Computed values

1. BaTiO$_3$ in No. 194: r2SCAN + SOC spin splitting of the valence band 0.00 meV, VB spin-splitting coefficient α 0.00 eV Å, conduction-band spin splitting Δ$_c$ 0.00 meV, conduction-band spin-splitting coefficient α 0.00 eV Å
2. RbNaS in No. 129: r2SCAN + SOC spin splitting of the valence band 0.00 meV, VB spin-splitting coefficient α 0.00 eV Å, conduction-band spin splitting Δ$_c$ 0.00 meV, conduction-band spin-splitting coefficient α 0.00 eV Å
3. ThHSI in R3m: r2SCAN + SOC spin splitting of the valence band 140 meV, conduction-band spin splitting Δ$_c$ 53 meV
4. K$_3$BeH$_5$ in No. 140: r2SCAN + SOC spin splitting of the valence band 0.00 meV, VB spin-splitting coefficient α 0.00 eV Å, conduction-band spin splitting Δ$_c$ 0.00 meV, conduction-band spin-splitting coefficient α 0.00 eV Å
5. Cs$_3$Re$_3$S$_4$I$_4$ in No. 225: r2SCAN + SOC spin splitting of the valence band 0.00 meV, VB spin-splitting coefficient α 0.00 eV Å, conduction-band spin splitting Δ$_c$ 0.00 meV, conduction-band spin-splitting coefficient α 0.00 eV Å
6. Hf$_2$N$_2$Te in No. 71: r2SCAN + SOC spin splitting of the valence band 0.00 meV, VB spin-splitting coefficient α 0.00 eV Å, conduction-band spin splitting Δ$_c$ 0.00 meV, conduction-band spin-splitting coefficient α 0.00 eV Å
7. Tl$_2$CaF$_4$ in No. 139: r2SCAN + SOC spin splitting of the valence band 0.00 meV, VB spin-splitting coefficient α 0.00 eV Å, conduction-band spin splitting Δ$_c$ 0.00 meV, conduction-band spin-splitting coefficient α 0.00 eV Å
8. Ag2CdCl4 in I-42m: r2SCAN + SOC spin splitting of the valence band 5 meV, VB spin-splitting coefficient α 0.11 eV Å, conduction-band spin splitting Δ$_c$ 0.00 meV
9. CsNaGa$_2$H$_8$ in No. 148: r2SCAN + SOC spin splitting of the valence band 0.00 meV, VB spin-splitting coefficient α 0.00 eV Å, conduction-band spin splitting Δ$_c$ 0.00 meV, conduction-band spin-splitting coefficient α 0.00 eV Å
10. perovskite CoInO$_3$ in No. 62: r2SCAN + SOC spin splitting of the valence band 0.00 meV, VB spin-splitting coefficient α 0.00 eV Å, conduction-band spin splitting Δ$_c$ 0.00 meV, conduction-band spin-splitting coefficient α 0.00 eV Å
11. C$_{12}$H$_{10}$CdN$_2$O$_4$ in No. 98: r2SCAN + SOC spin splitting of the valence band 0.00 meV, conduction-band spin splitting Δ$_c$ 0.00 meV
12. Na4SnO4 in P-1: r2SCAN + SOC spin splitting of the valence band 0.00 meV, VB spin-splitting coefficient α 0.00 eV Å, conduction-band spin splitting Δ$_c$ 0.00 meV, conduction-band spin-splitting coefficient α 0.00 eV Å